When beta-SrGe(PO4)2 is calculated with r2SCAN (remark: without LO-TO splitting), the maximum zone-center phonon frequency (no LO-TO splitting) is 1208 cm⁻¹.
We ran r2SCAN on cupric hexafluorosilicate (P-1, triclinic) (remark: without LO-TO splitting) and found that its maximum zone-center phonon frequency (no LO-TO splitting) is 801 cm⁻¹.
When hole-type charge carriers in LaScO2S (P4mm, tetragonal) is calculated with HSE06 + SOC, the (S²σ/τ)_max at T = 300 K subject to abs(S) ≥ 100 μV/K is 6.8 ×10¹⁰ W/(m K² s).
We ran HSE06 + SOC on Sc2Se2S (C2/m, monoclinic) and found that its ni at 900 K is 1.3e+16 cm⁻³.